DFT results

According to transition-state theory on HSE06-D3(BJ)//r2SCAN+rVV10, the etch step (*Ge)(*GeH)(*Si)Si(OH) + H2O(g) → (*Ge)(*Si)Si(OH)2 + *GeH2 (H2O breaking the Si-Ge dimer bond) on Si0.5Ge0.5(100)-(2×1):H (one H per dimer atom) (scission of the 2.46 Å bond at the Si center initially coordinated by one O (1.66 Å), one Si (2.36 Å) and two Ge (2.40, 2.46 Å), 1.22 nm² cell) (remark: r2SCAN+rVV10 missed its lab check on barriers; one random arrangement of the alloy) has a log₁₀ of the surface reaction rate constant k (s⁻¹) from the adsorbed state at 25 °C of -9.2, a log₁₀ of the surface reaction rate constant k (s⁻¹) from the adsorbed state at 250 °C of 0.0 and a log₁₀ of the surface reaction rate constant k (s⁻¹) from the adsorbed state at 600 °C of 4.8.
At the transition-state theory on rev-vdW-DF2//r2SCAN+rVV10 level, the reaction AlMe2* → AlMe* + Me* (further dissociation; following AlMe3 → AlMe2* + Me*; the grafted Al is bonded to three Cu of the surface) on Cu(111) clean surface (0.88 nm² surface cell) (remark: not checked against measurements) shows a log10(k/s⁻¹) at 100 °C of 3.9, a log10(k/s⁻¹) at 200 °C of 5.5, a log10(k/s⁻¹) at 300 °C of 6.6 and a log10(k/s⁻¹) at 400 °C of 7.4.
At the transition-state theory on HSE06-D3(BJ)//r2SCAN+rVV10 with a ωB97M-V cluster correction level, the reaction O-VCl3* + H2O + H2O → O-VCl2(OH)* + HCl + H2O (co-reactant's ligand exchange; following O-H* + VCl4 → O-VCl3* + HCl; the grafted V is bonded to one O and one OH of the surface) on α-cristobalite SiO2(101) with 4.9 Q3 silanols (single Si-OH) per nm² (1.63 nm² surface cell) (remark: r2SCAN+rVV10 missed its lab check on barriers; the products lie above the transition state) shows a log10 k (s⁻¹) for barrier crossing from the adsorbed state, 100 °C of 0.4, a log10 k (s⁻¹) for barrier crossing from the adsorbed state, 200 °C of 2.8, a log10 k (s⁻¹) for barrier crossing from the adsorbed state, 300 °C of 4.5 and a log10 k (s⁻¹) for barrier crossing from the adsorbed state, 400 °C of 5.6.
According to transition-state theory on r2SCAN+rVV10, the reaction O-InCl2* + H2O → O-InCl(OH)* + HCl (co-reactant's ligand exchange; following O-H* + InCl3 → O-InCl2* + HCl; the grafted In is bonded to one O and one OH of the surface) on hydroxylated rutile SnO2(110) at terminal and bridging OH coverages of 4.7 and 4.7 per nm² (1.29 nm² surface cell) (remark: this method missed its lab check on barriers; sensitive to the slab's thickness; the products lie above the transition state) has a log10 k (s⁻¹) for barrier crossing from the adsorbed state, 400 °C of 4.9.
At the transition-state theory on RPBE//r2SCAN+rVV10 level, the reaction MeOH → OMe* + H* (dissociative adsorption) on bare GaAs film surface, (110) orientation (1.35 nm² surface cell) (remark: r2SCAN+rVV10 missed its lab check on barriers) shows a log10 k (s⁻¹) for barrier crossing from the adsorbed state, 300 °C of 2.1 and a log10 k (s⁻¹) for barrier crossing from the adsorbed state, 400 °C of 3.7.
At the transition-state theory on r2SCAN+rVV10 level, the reaction Al(CH3)2* → AlCH3* + CH3* (decomposition of an adsorbed fragment; the group's CH3 moves to a surface Ga atom that is bonded to its site, and its Al atom bonds to a surface Ga atom that is bonded to its site) at two bonded surface atoms (Ga-CH3 and Sb-Al(CH3)2) on otherwise clean GaSb(110) surface (1.58 nm² surface cell) (remark: this method missed its lab check on barriers; the surface rearranged as it relaxed) shows a log10 of the rate coefficient in s⁻¹ for crossing the barrier from the path's starting point at 400 °C of 7.8, a log10 of the rate coefficient in s⁻¹ for crossing the barrier from the path's starting point at 550 °C of 8.6 and a log10 of the rate coefficient in s⁻¹ for crossing the barrier from the path's starting point at 700 °C of 9.2.
According to transition-state theory on RPBE//r2SCAN+rVV10, the reaction C2H5* → H* + C2H4(g) (β-hydride elimination; the group's β H atom goes to a surface As atom that is three or more bonds from its site) at two bonded surface atoms (In-C2H5 and bare As) on otherwise clean InAs(110) surface (1.57 nm² surface cell) (remark: not checked against measurements) has a log10 of the rate coefficient in s⁻¹ for crossing the barrier from the path's starting point at 400 °C of 3.4, a log10 of the rate coefficient in s⁻¹ for crossing the barrier from the path's starting point at 550 °C of 5.1 and a log10 of the rate coefficient in s⁻¹ for crossing the barrier from the path's starting point at 700 °C of 6.3.
At the transition-state theory on ωB97M-V//r2SCAN+rVV10 level, the reaction OH* + H2S → SH* + H2O (surface group's replacement) on hydroxylated bixbyite In2O3(111), with 3.4 bridging OH per nm² (1.78 nm² cell) (remark: not checked against measurements; a barrierless path may exist; the product isn't quite the equation's; the saddle may be that of another motion) shows a log10 of the rate coefficient in s⁻¹ for the barrier crossing out of an intermediate at 100 °C of 9.8, a log10 of the rate coefficient in s⁻¹ for the barrier crossing out of an intermediate at 200 °C of 10.3, a log10 of the rate coefficient in s⁻¹ for the barrier crossing out of an intermediate at 300 °C of 10.6 and a log10 of the rate coefficient in s⁻¹ for the barrier crossing out of an intermediate at 400 °C of 10.9.
At the transition-state theory on rev-vdW-DF2//r2SCAN+rVV10 level, the etch step (*N)2Si(OH)2 + H2O(g) + H2O(g) → (*N)Si(OH)3 + *NH + H2O(g) (H2O breaking the Si-N back bond, with a second H2O as the proton's relay; once the site has reacted with 1 H2O) on amorphous Si3N4 with 4.3 NH2 and 4.3 NH per nm² (at the Si that starts bonded to O at 1.65, O at 1.66, N at 1.74 and N at 1.74 Å, whose 1.74 Å bond breaks, 1.16 nm² cell) (remark: r2SCAN+rVV10 missed its lab check on barriers; its edge-sharing tetrahedra may be unusually reactive; one patch of a glass that a learned potential made; one site of one small amorphous model; the surface is metastable, as it has a lower form) shows a log₁₀ of the surface reaction rate constant k (s⁻¹) from the adsorbed state at 25 °C of -10.2, a log₁₀ of the surface reaction rate constant k (s⁻¹) from the adsorbed state at 250 °C of -0.2 and a log₁₀ of the surface reaction rate constant k (s⁻¹) from the adsorbed state at 600 °C of 5.1.
At the transition-state theory on HSE06-D3(BJ)//r2SCAN+rVV10 with a ωB97M-V cluster correction level, the etch step (*Si)2(*SiI)SiI + Br(g) → (*Si)2SiIBr + *SiI• (Br• breaking the Si-Si dimer bond) on Si(100)-(2×1):I with one I on each dimer atom (1.18 nm² surface cell) (remark: r2SCAN+rVV10 missed its lab check on barriers; includes the strain of a crowded layer; semilocal DFT tends to lower or remove radicals' barriers) shows a log10 k (k in s⁻¹) at 25 °C, starting from the adsorbed state of -2.9, a log10 k (k in s⁻¹) at 250 °C, starting from the adsorbed state of 3.4 and a log10 k (k in s⁻¹) at 600 °C, starting from the adsorbed state of 6.8.
At the transition-state theory on RPBE//r2SCAN+rVV10 level, the reaction O-AlEt2* + H2O2 → O-AlEt(OEt)* + H2O (oxidant's insertion; following O-H* + AlEt3 → O-AlEt2* + C2H6; the grafted Al is bonded to one O and one OH of the surface) on hydroxylated α-Al2O3 substrate, (0001) face, bridging OH site density 15.3 nm⁻² (1.37 nm² surface cell) (remark: not checked against measurements) shows a log10 k (s⁻¹) for barrier crossing from the adsorbed state, 300 °C of 6.9 and a log10 k (s⁻¹) for barrier crossing from the adsorbed state, 400 °C of 7.7.
At the transition-state theory on HSE06-D3(BJ)//r2SCAN+rVV10 level, the etch step *OH + *OH → *O + H2O(g) (H2O forming from OH and a neighbouring OH; once the site has reacted with 2 HBr) on bare anatase TiO2(101) (1.16 nm² cell) (remark: not checked against measurements; the initial surface may have a lower form; the products lie above the transition state) shows a log10 of the barrier-crossing rate constant in s⁻¹ at 25 °C of -2.2, a log10 of the barrier-crossing rate constant in s⁻¹ at 250 °C of 4.0 and a log10 of the barrier-crossing rate constant in s⁻¹ at 600 °C of 7.3.
According to transition-state theory on RPBE//r2SCAN+rVV10, the reaction TiCl4 → TiCl3* + Cl* (dissociative adsorption) on bare Cu2O(111) (1.24 nm² supercell) (remark: r2SCAN+rVV10 missed its lab check on barriers; other bonds change too) has a log10 k for the surface reaction of the adsorbed reactant (k in s⁻¹, 100 °C) of 8.6, a log10 k for the surface reaction of the adsorbed reactant (k in s⁻¹, 200 °C) of 9.6, a log10 k for the surface reaction of the adsorbed reactant (k in s⁻¹, 300 °C) of 10.2 and a log10 k for the surface reaction of the adsorbed reactant (k in s⁻¹, 400 °C) of 10.7.
According to transition-state theory on r2SCAN+rVV10, the reaction O-AlMe2* + H2O → O-AlMe(OH)* + CH4 (co-reactant's ligand exchange; following O-H* + AlMe3 → O-AlMe2* + CH4; the grafted Al is bonded to two O and one OH of the surface) on monoclinic HfO2(001) hydroxylated to 7.6 bridging OH/nm² (1.06 nm² supercell) (remark: this method missed its lab check on barriers; the barrier may be largely the molecule's release from another site) has a log10 k for the surface reaction of the adsorbed reactant (k in s⁻¹, 400 °C) of 5.3.
According to transition-state theory on rev-vdW-DF2//r2SCAN+rVV10, the reaction H* + H* → H2(g) (recombinative desorption) at two top atoms that face each other across a trough (Al-H and Sb-H) on otherwise clean AlSb(110) surface (1.61 nm² surface cell) (remark: r2SCAN+rVV10 missed its lab check on barriers) has a log10(k/s⁻¹) at 400 °C of 9.3, a log10(k/s⁻¹) at 550 °C of 9.9 and a log10(k/s⁻¹) at 700 °C of 10.4.
At the transition-state theory on rev-vdW-DF2//r2SCAN+rVV10 level, the reaction F* + H* → HF(g) (recombinative desorption) at an adatom and the nearest rest atom (Ge-F and Ge-H) on otherwise clean Ge(111)-2×2 with adatoms (1.66 nm² surface cell) (remark: r2SCAN+rVV10 missed its lab check on barriers) shows a log10(k/s⁻¹) at 300 °C of 4.0, a log10(k/s⁻¹) at 400 °C of 5.4 and a log10(k/s⁻¹) at 500 °C of 6.4.